DFT results

r2SCAN meta-GGA predicts that Mo3CrC3 [Amm2] has a ΔE_f of -0.10 eV per atom. r2SCAN+U predicts that MnFe₂O₄ [P4₁22, #91] has a bulk modulus B of 183 GPa. As measured, MnFe2O4 (spinel, Fd-3m) has a bulk modulus of 185 GPa. r2SCAN+rVV10 gives the (110) surface of NiF2 [Pbcn] a surface energy σ of 0.87 J m⁻². r2SCAN meta-GGA predicts that CaAl4As4S [R-3m] has a magnetization M of 0.00 μ_B/atom.